interstitial H near the interface of SiO2 on GaN(1-100), 2.9 Å into the amorphous SiO2 from interface 2, bonded to 1 O at charge +1, bonded to 2 Ga at charge -1 by HSE06 hybrid DFT (remark: one site in one model; its depth differs with its charge; this method missed its lab check) => U_eff = E(q+1) + E(q−1) − 2E(q) at q = 0 -2.54 eV
N substituting for O near the a-HfO2/a-In3GaZn2O8 interface, mixed Hf/In/Zn coordination (2/1/1), 0.5 Å inside a-HfO2 from interface 1 by HSE06 hybrid DFT (remark: one site in one model; includes a wider rearrangement of the stack; not converged with the cell's size; this method missed its lab check) => U_eff = E(q+1) + E(q−1) − 2E(q) at q = +4 1.03 eV, U_eff = E(q+1) + E(q−1) − 2E(q) at q = +3 -1.33 eV, U_eff = E(q+1) + E(q−1) − 2E(q) at q = +2 0.49 eV, U_eff = E(q+1) + E(q−1) − 2E(q) at q = +1 0.48 eV
O_i point defect near the interface of a-SiO2 on a-InGaZnO4, amorphous SiO2 layer, 1.8 Å away from interface 1, bonded to 2 silicon atom(s) when the charge is +2 and 2 when it is -2 by HSE06 hybrid DFT (remark: one site in one model; this method missed its lab check) => U_eff = E(q+1) + E(q−1) − 2E(q) at q = -1 -0.07 eV
an O vacancy near the interface of ZrO2/SiO2 on Si(001), 2.3 Å into the amorphous SiO2 from interface 3, the second interface of SiO2 with ZrO2, at a site bonded to 2 Si by TASK (remark: one site in one model; includes a wider rearrangement of the stack; not converged with the cell's size; the same calculation in HSE06 missed its lab check) => U_eff = E(q+1) + E(q−1) − 2E(q) at q = +1 -1.62 eV
interstitial H atom near the interface of a SiO2 layer on Si(111), amorphous SiO2 layer, 5.2 Å away from interface 1, bonded to 1 hydrogen atom(s) when the charge is +1 and 1 when it is -1 by r2SCAN meta-GGA (remark: one site in one model; its rebonding leaves an atom further out short of a bond; the defect moves or rebonds away from this site; the same calculation in HSE06 missed its lab check) => U_eff = E(q+1) + E(q−1) − 2E(q) at q = 0 0.75 eV
Sn on Si's site near the interface of SiO2 on Si0.75Ge0.25(001) strained to Si, within a-SiO2, 1.1 Å beyond interface 1, first shell of 4 O by r2SCAN meta-GGA (remark: one site in one model; the same calculation in HSE06 missed its lab check) => U_eff = E(q+1) + E(q−1) − 2E(q) at q = -1 -1.16 eV
polar-face SiO2/4H-SiC structure with one Si atom near the interface replaced by N, site bound to 4 C in 4H-SiC, 0.6 Å from interface 2, where its (000-1) carbon face meets SiO2 by HSE06 hybrid DFT (remark: one site in one model; includes a wider rearrangement of the stack; this method missed its lab check) => U_eff = E(q+1) + E(q−1) − 2E(q) at q = 0 0.69 eV, U_eff = E(q+1) + E(q−1) − 2E(q) at q = -1 1.80 eV, U_eff = E(q+1) + E(q−1) − 2E(q) at q = -2 -0.31 eV
O_i point defect near the interface of a-HfO2 on a-SiO2, 1.3 Å from interface 1 on the a-HfO2 side, q = +1: 3 Hf neighbours, q = -2: 1 Hf + 1 Si neighbours by HISS (remark: one site in one model; includes a wider rearrangement of the stack; the defect moves or rebonds away from this site; not converged with the cell's size; its depth differs with its charge; the same calculation in HSE06 missed its lab check) => U_eff = E(q+1) + E(q−1) − 2E(q) at q = 0 2.00 eV, U_eff = E(q+1) + E(q−1) − 2E(q) at q = -1 -1.28 eV
interstitial O in amorphous InGaZnO4, at a site where it rests at charge 0 as a peroxide ion, with O bonded to Ga at 1.88 Å, Zn at 2.07 Å, and O bonded to Zn at 2.00 Å, Zn at 2.22 Å by DD-PBE0 (remark: a learned potential made the glass; not checked against measurements, and a related check on crystals missed; a single hole may be bound too weakly; one site in one model; includes a lasting rearrangement of the glass; a lower form of another sort isn't counted) => correlation energy U -0.66 eV
near-interface Si vacancy, SiO2 on relaxed (001) Si0.5Ge0.5, d_int = 8.9 Å in Si0.5Ge0.5 (interface #2), 1NN shell: 2 Ge, 2 Si by HSE06 hybrid DFT (remark: one site in one model; not converged with the cell's size; this method missed its lab check) => U_eff = E(q+1) + E(q−1) − 2E(q) at q = 0 0.31 eV, U_eff = E(q+1) + E(q−1) − 2E(q) at q = -1 0.24 eV
H_i at the Si3N4/Al0.25Ga0.75N interface for both polarities of Al0.25Ga0.75N, 2.0 Å into the amorphous Si3N4 from interface 2, the N face, (000-1), of Al0.25Ga0.75N against Si3N4, bonded to 1 N at charge +1, bonded to 1 N at charge -1 by TASK (remark: one site in one model; includes a wider rearrangement of the stack; the defect moves or rebonds away from this site; the H stays a proton, with its electrons on the stack's own atoms; not converged with the cell's size; the same calculation in HSE06 missed its lab check) => U_eff = E(q+1) + E(q−1) − 2E(q) at q = 0 -2.63 eV
near-interface H interstitial at Al2SiO5 on GaN(0001), 1.8 Å inside the amorphous Al2SiO5 from interface 1, where it meets the Ga face (0001) of GaN, charge +1 geometry bonded to 1 O, charge -1 geometry bonded to 1 Si by r2SCAN meta-GGA (remark: one site in one model; includes a wider rearrangement of the stack; the H stays a proton, with its electrons on the stack's own atoms; not converged with the cell's size; its depth differs with its charge; the same calculation in HSE06 missed its lab check) => U_eff = E(q+1) + E(q−1) − 2E(q) at q = 0 -3.32 eV
O_i point defect near the interface of a-Al2O3 on a-SiO2, defect bonded to 1 Al and 1 Si at q = +1 and to 1 Al and 1 Si at q = -2, located in amorphous Al2O3 2.6 Å from interface 1 by HSE06 hybrid DFT (remark: one site in one model; includes a wider rearrangement of the stack; the defect moves or rebonds away from this site; not converged with the cell's size; its depth differs with its charge; this method missed its lab check) => U_eff = E(q+1) + E(q−1) − 2E(q) at q = 0 -0.12 eV
Zn substituting for Hf near the a-HfO2/a-InGaZn4O7 interface, within a-HfO2, 2.5 Å beyond interface 1, first shell of 7 O by TASK (remark: one site in one model; the same calculation in HSE06 missed its lab check) => U_eff = E(q+1) + E(q−1) − 2E(q) at q = 0 0.84 eV, U_eff = E(q+1) + E(q−1) − 2E(q) at q = -1 -0.56 eV
N substituting for O near the a-HfO2/a-InGa3Zn2O8 interface, a-HfO2 side, 1.9 Å from interface 1, local coordination 3 Hf + 1 Zn by HSE06 hybrid DFT (remark: one site in one model; includes a wider rearrangement of the stack; this method missed its lab check) => U_eff = E(q+1) + E(q−1) − 2E(q) at q = +1 1.04 eV, U_eff = E(q+1) + E(q−1) − 2E(q) at q = 0 -1.10 eV
W vacancy (V_W) close to the interface between amorphous HfO2 and the underlying monolayer WSe2, distance 3.2 Å from interface 1 into the WSe2 monolayer, site bonded to 6 Se atoms by r²SCAN+rVV10 (remark: one site in one model; the carrier is trapped on other atoms nearby; the defect moves or rebonds away from this site; the same calculation in HSE06 missed its lab check) => U_eff = E(q+1) + E(q−1) − 2E(q) at q = +1 0.25 eV, U_eff = E(q+1) + E(q−1) − 2E(q) at q = 0 -0.16 eV, U_eff = E(q+1) + E(q−1) − 2E(q) at q = -1 0.40 eV